* Mn2WO5 [Cc]: r2SCAN+U formation energy -2.14 eV/atom
* monoclinic ordered Mg₀.₂₅Zn₀.₇₅S [C2, no. 5]: DFT (PBEsol) formation energy -0.85 eV/atom
* Sr3GeO4 [Pa-3]: r2SCAN meta-GGA volume 16.4 Å³/atom
* cubic TaMn [Pm3̄m, no. 221]: r2SCAN meta-GGA shear modulus 129 GPa, Young's modulus 332 GPa
* vacancy-ordered double perovskite cesium tin(IV) chloride: r2SCAN meta-GGA bulk modulus 12 GPa
* Nb2Te5 [Cmcm]: r2SCAN+rVV10 density 6.86 g/cm³, energy above competing phases 35 meV/atom, cohesive energy 4.18 eV/atom, states at Fermi level 0.34 per eV per atom
* monoclinic Hg₃Cd₄Te₆I₂ [Cm, no. 8]: r2SCAN meta-GGA shear modulus 9 GPa, Young's modulus 24 GPa
* NaFeAlH6 [P312], (0001) surface, no spin: r2SCAN meta-GGA (remark: may be polar) surface energy 0.87 J/m2
* orthorhombic Zn₃ZrO₅ [Pca2₁, no. 29]: r2SCAN meta-GGA density 5.87 g/cm³, energy above competing phases 27 meV/atom, cohesive energy 5.01 eV/atom
* monoclinic Ba₂LaWO₆ [P2₁/c, no. 14]: r2SCAN+U formation energy -3.06 eV/atom
* orthorhombic Co₂Ni₆Cu₂H₅ [Cmmm, no. 65]: r2SCAN meta-GGA volume 8.2 Å³/atom
* Mg2ZrAu [Ama2]: r2SCAN meta-GGA formation energy -0.21 eV/atom
* triclinic Pb₃ZrO₅ [P1̄, no. 2]: r2SCAN+rVV10 formation energy -2.07 eV/atom
* monoclinic NbVP₂S₆ [C2, no. 5]: r2SCAN meta-GGA formation energy -0.69 eV/atom
* monoclinic Ag₂NiCl₆ [C2/m, no. 12]: r2SCAN+U shear modulus 7 GPa, Young's modulus 18 GPa
* tetragonal MgV₂Pd₂ [I4/mmm, no. 139], (101)-oriented surface: DFT (PBEsol) surface energy 1.87 J/m2